DFT results

According to rev-vdW-DF2, the band of the antisymmetric Ir-O stretch of O bonded to three Ir (2 modes per cell) at the reacting site after the step RuO4 → RuO3* + O* on pristine Ir(111) (simulation cell of 1.0 nm²) (remark: such values missed their lab check in r2SCAN+rVV10; the product may have lower forms) has a harmonic wavenumber (intensity-weighted mean) of 351 cm-1. According to r²SCAN+rVV10, the removal of one surface atom as Ru(g) on initially bare Ru(10-10), after adsorbing 13.1 F per nm² (0.92 nm² cell) (remark: not checked against measurements; an upper bound; r2SCAN+rVV10's magnetism here may be an artefact) has a removal energy (at the easiest site found, with any ligands taken from the surface) of 6.44 eV. At the r²SCAN+rVV10 level, a Co atom (in C3CoO3; bonded to 3 C, and to 2 Si and Ti of the surface) of reacted Co(CO)3(NO) (split into C3CoO3 (on Si and Ti), N (on Si and Ti) and O (on Si and Ti)) on bare C54-TiSi2(001) (coverage 0.64 per nm²) (remark: the thin slab distorts; the surface is metastable, as it has a lower form; other products may be lower) shows a shortest bond length Co-C of 1.73 Å, a longest bond length Co-C of 1.90 Å, a shortest bond length Co-Si (to the surface) of 2.22 Å, a longest bond length Co-Si (to the surface) of 2.30 Å, a bond length Co-Ti (to the surface) of 2.77 Å and a height above the adsorbate-free surface's top heavy atom of 1.7 Å. According to LAK on r²SCAN geometries, an O atom (bonded to 4 In; to 3 In without the defect; 3.94 Å from the defect) at an O vacancy (charge +2; the missing O was bonded to 4 In; nearest metals In at 2.1 Å, In at 2.4 Å, In at 2.6 Å, In at 3.1 Å and In at 3.1 Å) in a-In-Zn-O (cation ratio In:Zn = 5:1) (remark: such values missed their lab check; a learned potential made the glass) has a quadrupole coupling C_Q of ¹⁷O of -2.10 MHz. At the PBE0-D3(BJ)/SMD//B3LYP-D4 with no outer waters level, the aqueous conversion of [TeO(C2H5NO2)(OH)2] (seesaw, singlet, ligand bound by 1 carboxyl O, protonated at amine N) to [Te(C2H5NO2)(OH)4] (square pyramidal, singlet, ligand bound by 1 carboxyl O, protonated at amine N) (balanced by liquid water; ligand, in any protonation state: glycinate) (remark: not checked against measurements) shows a standard Gibbs energy change at 25 °C of 27.2 kJ/mol. According to LAK on r²SCAN geometries, an O atom (bonded to 3 Ga; 3.56 Å from the defect) at interstitial H (charge +1; as a hydroxyl; nearest metals Ga at 2.3 Å, Zn at 2.3 Å, Ga at 2.4 Å, Ga at 2.5 Å and In at 2.8 Å) in amorphous 1:4:1 indium-gallium-zinc oxide (remark: such values missed their lab check; a learned potential made the glass) has a quadrupole coupling C_Q of ¹⁷O of 5.88 MHz. According to LDA + Kubo-Greenwood on PBEsol geometries, N randomly substituted for Rh in rhodium silicide RhSi in Pnma (concentration 12% on the rhodium sublattice, 6.0 per 100 sites overall, frozen ions, orientationally averaged) (remark: the true value may be far higher, owing to localization; the host has few or slow carriers, so it may be off severalfold; many defects may have changed form on relaxing) has a residual resistivity of 287 μΩ cm and a residual resistivity per defect concentration of 48 μΩ cm per % of sites. At the r²SCAN + transition-state theory level, H at an interstitial site in amorphous In-W-Zn oxide (In:W:Zn = 3:1:2 at. ratio) (sample #2, 155 atoms) (remark: a learned potential made the glass; not checked against measurements) shows a ratio of the proton's diffusivity to the deuteron's (at 100 °C) of 1.5, a ratio of the proton's diffusivity to the deuteron's (at 200 °C) of 1.5, a ratio of the proton's diffusivity to the deuteron's (at 300 °C) of 1.5 and a ratio of the proton's diffusivity to the deuteron's (at 400 °C) of 1.5. According to transition-state theory on PBEsol with r²SCAN+rVV10's prefactor, a single Ag atom adsorbed on Pt(100) (remark: the same calculation in r2SCAN+rVV10 missed its lab check on barriers; the prefactor is assumed, and may be tenfold off) has a rate per path of exchange with a surface atom (25 °C) of 2e-05 s⁻¹, a rate per path of exchange with a surface atom (100 °C) of 0.054 s⁻¹, a rate per path of exchange with a surface atom (250 °C) of 450 s⁻¹ and a rate per path of exchange with a surface atom (400 °C) of 66000 s⁻¹. At the r²SCAN level, interstitial F in amorphous Ga-Zn oxide (Ga:Zn = 1:5) (remark: a learned potential made the glass; not checked against measurements; a lower hop is often missed; one hop doesn't show how mobile it is) shows a standard deviation over sites of the lowest single-hop barrier (charge -1, F moves to another place) of 0.29 eV. At the PBE0-D3(BJ) on r²SCAN+rVV10 geometries level, one N2 molecule in amorphous MgSiO3 (at one cell's bottleneck, in a ring of 3 Mg, 3 Si and 6 O atoms, centred 1.32 Å from the nearest atom of the undisturbed glass, closest contact N to Mg 2.33 Å) (remark: not checked against measurements; a learned potential made the glass; bonds of the glass change; a lower path may be missing; the top is approximate, as no saddle converged) shows a barrier to permeation (highest point of the easiest path through the glass, relative to the free gas) of 3.33 eV and a barrier to diffusion (highest point of the easiest path through the glass, relative to the lowest site) of 3.28 eV. According to ωB97M-V/SMD//B3LYP-D4 with no outer waters, [Y(C6H5O2)(H2O)6]2+ in water (dodecahedral, singlet, ligand bound by 1 phenolic O and 1 phenolic OH, protonated at coordinated phenolic O; ligand, in any protonation state: catecholate) has an intrinsic atomic orbital charge on Y of 1.46 e, an intrinsic atomic orbital charge on the catecholate ligand of -0.50 e, a mean intrinsic atomic orbital charge per water ligand of 0.17 e and an intrinsic atomic orbital charge on the most positive H of 0.435 e. At the HSE06 level, N_O with added F near the a-SiO2/a-InGaZnO4 interface (3.0 Å into the a-InGaZnO4 from interface 1) (remark: one site in one model; includes a wider rearrangement of the stack; an unsure charge correction; its depth differs with its charge; not checked against measurements) shows a passivation reaction energy (negative if exothermic) exchanging atoms with F2 molecules (Fermi level at mid-gap of amorphous InGaZnO4) of -2.27 eV and a passivation reaction energy (negative if exothermic) from HF, releasing 1/2 H2 (Fermi level at mid-gap of amorphous InGaZnO4) of 0.64 eV. At the r²SCAN level, an In atom (with a share of the trapped electrons; neighbours O at 2.13, 2.16, 2.16 and 2.17 Å; nearest metal In at 3.06 Å; 2.77 Å from the defect) at interstitial H (charge -1; as a hydroxyl; nearest metals Ga at 2.4 Å, In at 2.8 Å, Ga at 2.9 Å, Ga at 3.1 Å and Ga at 3.4 Å) in a-In-Ga-O (cation ratio In:Ga = 1:2) (remark: not checked against measurements; a learned potential made the glass; metals trap two of the electrons, and in HSE06 such forms are almost never as stable as charge +1; without the cell's charged background, about 0.2 eV higher per unit of positive charge; with the core hole its sign may differ) shows an initial-state In 1s binding-energy shift (relative to its element's mean in the defect-free film) of 0.47 eV and an initial-state In 1s binding-energy shift (relative to the same atom without the defect) of 0.34 eV. At the HSE06-D3(BJ)//r²SCAN+rVV10 level, the reaction O-H* + O-Al(acac)2* → (O)2Al(acac)* + Hacac (later ligand exchange; following O-H* + Al(acac)3 → O-Al(acac)2* + Hacac; the grafted Al is bonded to one O and two OH of the surface) on hydroxylated α-Al2O3(0001), with 15.3 bridging OH per nm² (1.37 nm² cell) (remark: r2SCAN+rVV10 missed its lab check on barriers; the path ends above the lowest product, and the step's own rise may be far lower) shows an overall barrier (largest rise from any state to a later one, desorption included) of 1.83 eV. At the r²SCAN+rVV10 level, a parallel bilayer of GaSe-type InS on ZrSe2 in AbC AbbA stacking (sites lettered from the bottom, anions in capitals, strained to a common lattice) (remark: not checked against measurements) shows a calculated band gap of 0.93 eV.